DFT results

We ran CHGNet 0.3.0 (machine-learned potential) on O4TiV [#47] and found that its lowest zone-centre optic mode frequency (negative when imaginary) is -135.4 cm⁻¹. We ran PBEsol on InGaAl2O6 [Cm] and found that its lowest zone-centre optic mode frequency (negative when imaginary) is 100.1 cm⁻¹. We ran GFN1-xTB (tight binding) on Ge5Si [#44] (+1.5% biaxial strain in the (001) plane) and found that its lowest zone-centre optic mode frequency (negative when imaginary) is 68.02 cm⁻¹. When a sheet of GeSnS2Se2 (on the lattice of ZrSnS2Se2) is calculated with PET-OMat-S (machine-learned potential), the lowest zone-centre optic mode frequency (negative when imaginary) is 67.48 cm⁻¹. We ran PBEsol on CdF4Mg [#65] (+1.5% biaxial strain in the (010) plane) (remark: doubtful) and found that its lowest zone-centre optic mode frequency (negative when imaginary) is 47.24 cm⁻¹. When NbP [#187] (-2.25% biaxial strain in the (10-10) plane) is calculated with LDA, the lowest zone-centre optic mode frequency (negative when imaginary) is 373.9 cm⁻¹. We ran PET-MAD-S 1.6 (machine-learned potential) on In2N4ScY [#156] and found that its lowest zone-centre optic mode frequency (negative when imaginary) is 78.79 cm⁻¹. When NbP2Ta [#44] (+1% biaxial strain in the (010) plane) is calculated with PET-OMat-S (machine-learned potential), the lowest zone-centre optic mode frequency (negative when imaginary) is 152.8 cm⁻¹. When alpha-AlLiO2 [#166] (-1.2% biaxial strain in the (0001) plane) is calculated with PBE, the lowest zone-centre optic mode frequency (negative when imaginary) is 242.9 cm⁻¹ and the average ε_∞ is 3.082. We ran GFN1-xTB (tight binding) on a freestanding sheet of MoS2Se2W and found that its lowest zone-centre optic mode frequency (negative when imaginary) is 57.97 cm⁻¹. We ran LDA on InSnTe2 [#123] (-0.5% biaxial strain in the (001) plane) and found that its lowest zone-centre optic mode frequency (negative when imaginary) is 36.07 cm⁻¹. We ran LDA on AsSbSeTe2 [#160] and found that its lowest zone-centre optic mode frequency (negative when imaginary) is 52.73 cm⁻¹. We ran rigid-ion Morse (force field) on AlO3Sc [#221] and found that its lowest zone-centre optic mode frequency (negative when imaginary) is -204.6 cm⁻¹. When cubic AlSb (-1.2% biaxial strain in the (001) plane) is calculated with PBE, the lowest zone-centre optic mode frequency (negative when imaginary) is 308.5 cm⁻¹. When Cd4STe3 [#25] is calculated with Stillinger-Weber (force field), the lowest zone-centre optic mode frequency (negative when imaginary) is 58.51 cm⁻¹. When Al6CoNiRu [#44] is calculated with PET-OMat-S (machine-learned potential), the lowest zone-centre optic mode frequency (negative when imaginary) is 83.86 cm⁻¹. We ran PET-OMAD-S (machine-learned potential) on H6ZnZr [#166] and found that its lowest zone-centre optic mode frequency (negative when imaginary) is -107.0 cm⁻¹. We ran MACE-MPA-0 (machine-learned potential) on MnGeO3 [R3c] and found that its lowest zone-centre optic mode frequency (negative when imaginary) is 138.2 cm⁻¹. When MgO2Pb [#99] is calculated with vdW-DF-cx (remark: doubtful: it relaxed to a cell whose proportions differ from the given one's by over 8%), the lowest zone-centre optic mode frequency (negative when imaginary) is 186.2 cm⁻¹. When AlB2GaN4 [#8] (+1.5% uniaxial strain along [001]) is calculated with PBEsol, the lowest zone-centre optic mode frequency (negative when imaginary) is 187.8 cm⁻¹, the average ε_∞ is 5.191 and the directionally averaged long-wavelength refractive index is 2.278. When AlB2-type B2Ta [#191] (+1.5% biaxial strain in the (0001) plane) is calculated with LAK, the lowest zone-centre optic mode frequency (negative when imaginary) is 383.0 cm⁻¹. We ran r2SCAN on AsBInSb [#160] and found that its lowest zone-centre optic mode frequency (negative when imaginary) is 25.78 cm⁻¹. We ran PET-OMat-S (machine-learned potential) on AlO2SbSe2 [#65] and found that its lowest zone-centre optic mode frequency (negative when imaginary) is -118.3 cm⁻¹. When w-InN is calculated with PET-OMat-S (machine-learned potential), the lowest zone-centre optic mode frequency (negative when imaginary) is 87.54 cm⁻¹.